Compound; System; Theory; Remark; Energy relative to the wurtzite phase [meV per formula unit]
Sr-substituted ZnO in the rocksalt structure (Sr cation-site fraction 8.33%); 0 GPa, Zn44Sr4O48 quasirandom supercell, single configuration; DFT-LDA; the same calculation in r2SCAN+rVV10 missed its lab check; 197.3
calcium-doped zinc blende ZnO, 33.3 at.% on the cation sublattice; 0 GPa, Zn32Ca16O48 quasirandom supercell, single configuration; r²SCAN; not checked against measurements; 43.6
planar-constrained layered hexagonal phase of Al0.75Sc0.25N with 8.33% of the cations replaced by Hf and 8.33% of the anions by C; 0 GPa, Al32Sc12Hf4C4N44 quasirandom supercell, single configuration; r2SCAN+rVV10; not checked against measurements; 97.5
zinc blende AlN with Ca on 16.7% of the cation sites and Zr on 16.7% of the cation sites; stress-free, one quasi-random Al32Ca8Zr8N48 cell; HSE06 on r2SCAN+rVV10 geometries; not checked against measurements; 78.2